DFT results

At the transition-state theory on HSE06-D3(BJ)//r²SCAN+rVV10 level, the reaction [C11H19O2]* + Ru(tmm)(CO)3 → [C11H19O2]Ru(tmm)(CO)2* + CO (Ru(tmm)(CO)3 = tricarbonyl(trimethylenemethane)ruthenium) at a full inhibitor layer of 2,2,6,6-tetramethyl-3,5-heptanedione (enol) (bound by Hthd + OH* → C11H19O2* + H2O; 1.4 per nm²), less one molecule per cell, on amorphous SiO2 with 4.1 OH per nm² (1.45 nm² cell, gas at 10 Pa) (remark: not checked against measurements; from a constrained structure, not a true saddle; one patch of a glass that a learned potential made; the slab has a lower form; with estimated vibrations) shows a log10 of the first-order rate constant for reaction of the adsorbed species, in s⁻¹, at 250 °C of -30.6.